Crystal  Symmetry  Theory  Result
CoInIrS$_{4}$  #91  r2SCAN+rVV10  energy of formation -0.60 eV/atom
In$_{2}$TaO$_{5}$  #15  r²SCAN  volume 13.7 Å³/atom
Ta$_{2}$O$_{3}$I$_{4}$  #12  r2SCAN+D4  volume 27.9 Å³/atom
La$_{5}$AsP$_{3}$  #8  HSE06  net moment 0.00 μB/atom
Zn$_{3}$Be$_{2}$SiP$_{2}$Se$_{4}$  #8  r²SCAN  net moment 0.00 μB/atom
AgIn$_{2}$O$_{2}$(OH)$_{4}$  #2  HSE06  calculated band gap 2.66 eV
Ti2Ga2N  P21/m  r²SCAN  net moment 0.00 μB/atom
Zn3HfPN5  Cm  r2SCAN+rVV10  energy of formation -0.83 eV/atom